cubic PtAsP(210) surface in #198 (As termination above half a plane of Pt and P, from the bulk band edges) was studied in HSE06, where its electron affinity equals 4.2 eV. monoclinic Ni$_3$Sn(PO$_4$)$_4$(001) surface in #6 (O termination above P, O, 2 O, Ni, Ni, 2 O, O, P, O, O, P, O, 2 O and Sn, from the bulk band edges) was studied in HSE06 (remark: The electron affinity lies outside the usual range, so it may be wrong), where its ionization potential equals 9.2 eV. O on Bi's site in Ca4Bi2O in I4/mmm (in the growth that favours it most) was studied in r2SCAN+rVV10 with HSE06 band edges, where its formation energy with Fermi level at valence band top (charge +1) equals 1.34 eV, its formation energy with Fermi level at valence band top (charge 0) equals 2.40 eV and its formation energy with Fermi level at valence band top (charge -1) equals 3.56 eV. A randomly mixed alloy of SbBiSe$_3$ in #62 was studied in r2SCAN+rVV10, where its formation energy equals -0.4 eV per atom. Within HSE06, monoclinic Li$_2$TeO$_3$ in #15 is found to have a computed layer band gap of 5.27 eV. N on O's site in Lu2O2(O2) in C2/m (site 4i at 0.4 0 0.55) was studied in r2SCAN with HSE06 band edges, where its unpaired electrons (charge +1) equals 2, its unpaired electrons (charge 0) equals 1 and its unpaired electrons (charge -1) equals 0.00. Within r2SCAN, brannerite-type CuV$_2$O$_6$(010) surface in #12 (half a plane of CuV$_2$O$_6$ termination above CuV$_2$O$_6$) is found to have an outer atoms move out from slab middle (V) of -0.16 Å and an outer atoms move out from slab middle (Cu) of -0.12 Å. Within r2SCAN, monoclinic BaNiIn(001) surface in #12 (Ba termination above In) is found to have a surface energy of 0.5 J/m².